{"formula": "HZO (HfZrO4)", "sg": "Pc, no. 7", "case": "yttrium at the hafnium position complexed with a hydrogen interstitial defect, chemically ordered alloy, most stable configuration at every charge state", "xc": "DFT-r2SCAN", "remark": "not checked against measurements", "lowest diagonal component of the elastic dipole tensor in its principal axes, for charge state -2 and a Fermi level at the valence band edge (positive if it swells the crystal) [eV]": 5.2, "middle eigenvalue of the elastic dipole tensor, charge state -2, EF at the valence band maximum (positive for lattice expansion) [eV]": 11.7, "largest eigenvalue of the defect force-dipole tensor at charge -2, with the Fermi level at the valence band edge (positive when the defect expands the lattice) [eV]": 23.3}
{"formula": "zinc-blende GaP", "sg": "F-43m", "case": "interstitial Au, in the lowest form on its migration path", "xc": "DFT-HSE06", "remark": "a rival form or path lies close; not checked against measurements", "lowest diagonal component of the elastic dipole tensor in its principal axes, for charge state +1 and a Fermi level at the valence band edge (positive if it swells the crystal) [eV]": 9.9, "middle eigenvalue of the elastic dipole tensor, charge state +1, EF at the valence band maximum (positive for lattice expansion) [eV]": 10.7, "largest eigenvalue of the defect force-dipole tensor at charge +1, with the Fermi level at the valence band edge (positive when the defect expands the lattice) [eV]": 18.4}
{"formula": "alpha-Al2O3", "sg": "R-3c", "case": "C on Al's site next to Cl on O's site, in its lowest form at each charge", "xc": "DFT-r2SCAN", "remark": "not checked against measurements", "lowest diagonal component of the elastic dipole tensor in its principal axes, for charge state +2 and a Fermi level at the valence band edge (positive if it swells the crystal) [eV]": 6.2, "middle eigenvalue of the elastic dipole tensor, charge state +2, EF at the valence band maximum (positive for lattice expansion) [eV]": 15.5, "largest eigenvalue of the defect force-dipole tensor at charge +2, with the Fermi level at the valence band edge (positive when the defect expands the lattice) [eV]": 47.3}
{"formula": "monoclinic HfO2", "sg": "P21/c", "case": "C on O's site next to Ca on Hf's site, in its lowest form at each charge", "xc": "DD-r2SCAN", "remark": "the pair may not be bound; the supercell may bias an open shell's anisotropy; not checked against measurements", "lowest diagonal component of the elastic dipole tensor in its principal axes, for charge state -3 and a Fermi level at the valence band edge (positive if it swells the crystal) [eV]": 16.1, "middle eigenvalue of the elastic dipole tensor, charge state -3, EF at the valence band maximum (positive for lattice expansion) [eV]": 21.6, "largest eigenvalue of the defect force-dipole tensor at charge -3, with the Fermi level at the valence band edge (positive when the defect expands the lattice) [eV]": 31.0}
{"formula": "body-centered cubic niobium metal", "case": "chromium-vacancy complex, at the lowest point of the migration energy curve", "xc": "RPBE", "remark": "the same calculation in PBEsol missed its lab check", "algebraically smallest eigenvalue of Pij, the elastic dipole tensor (positive if the crystal expands) [eV]": -15.0, "middle principal value of the elastic dipole tensor Pij (positive = expands the crystal) [eV]": -15.0, "maximum eigenvalue of the elastic dipole tensor Pij (positive = expansive) [eV]": -14.2}
{"formula": "carbon (C)", "sg": "Fd-3m, no. 227", "case": "selenium-vacancy complex, at the lowest point of the migration energy curve", "xc": "DD-r2SCAN", "remark": "depends on the cell's size; a rival form or path lies close; the same calculation in r2SCAN missed its lab check", "lowest eigenvalue of the elastic dipole tensor in charge state 0 (positive for lattice expansion) [eV]": -20.8, "middle principal value of the elastic dipole tensor Pij at q = 0 (positive = expands the crystal) [eV]": 31.7, "elastic dipole tensor, max. principal value (q = 0, > 0 for expansion) [eV]": 31.7}
{"formula": "copper(I) oxide (Cu2O)", "sg": "Pn-3m, no. 224", "case": "zinc at the copper position complexed with an oxygen monovacancy, most stable geometry for each charge state", "xc": "DFT-r2SCAN", "remark": "the supercell may bias an open shell's anisotropy; not checked against measurements", "lowest eigenvalue of the elastic dipole tensor in charge state 0 (positive for lattice expansion) [eV]": -12.7, "middle principal value of the elastic dipole tensor Pij at q = 0 (positive = expands the crystal) [eV]": -12.4, "elastic dipole tensor, max. principal value (q = 0, > 0 for expansion) [eV]": -12.0}
{"formula": "monoclinic ZrO2", "sg": "P21/c", "case": "Sr on Zr's site next to Ta on Zr's site, in its lowest form at each charge", "xc": "DD-r2SCAN", "remark": "the supercell may bias an open shell's anisotropy; not checked against measurements", "lowest diagonal component of the elastic dipole tensor in its principal axes, for charge state -2 and a Fermi level at the valence band edge (positive if it swells the crystal) [eV]": 7.8, "middle eigenvalue of the elastic dipole tensor, charge state -2, EF at the valence band maximum (positive for lattice expansion) [eV]": 13.5, "largest eigenvalue of the defect force-dipole tensor at charge -2, with the Fermi level at the valence band edge (positive when the defect expands the lattice) [eV]": 21.7}